We ran r2SCAN on Mg2PtAg [Pmmm] and found that its transverse speed of sound in a polycrystal is 1.778 km/s and its elastic Debye temperature is 233.1 K. When monoclinic Cd3Al2GaSb3Te3 [No. 8] is calculated with PET-MAD-S 1.6 (machine-learned potential), the transverse speed of sound in a polycrystal is 1.974 km/s and the elastic Debye temperature is 206.5 K. We ran MACE-MPA-0 (machine-learned potential) on rhombohedral Hf-Mn-Cu-Zn compound HfMn3CuZn [No. 160] and found that its transverse speed of sound in a polycrystal is 2.362 km/s and its elastic Debye temperature is 331.5 K. When monoclinic Pt-Pd-Au compound Pt8Pd3Au [No. 12] is calculated with MACE-MPA-0 (machine-learned potential), the transverse speed of sound in a polycrystal is 1.702 km/s and the elastic Debye temperature is 228.3 K. When Ti4NbVSi4 [P4/m] is calculated with PET-OMat-S (machine-learned potential), the transverse speed of sound in a polycrystal is 4.532 km/s and the elastic Debye temperature is 604.8 K. When orthorhombic Ga2AlPSb2 [No. 44] is calculated with PBEsol, the transverse speed of sound in a polycrystal is 2.704 km/s and the elastic Debye temperature is 303.4 K. When monoclinic Cu2Ga4As2Se3S [No. 5] is calculated with PET-MAD-S 1.6 (machine-learned potential), the transverse speed of sound in a polycrystal is 2.514 km/s and the elastic Debye temperature is 299.1 K. We ran HSEsol on monoclinic Mg2Sb2O7 [No. 12] and found that its transverse speed of sound in a polycrystal is 2.971 km/s and its elastic Debye temperature is 417.1 K.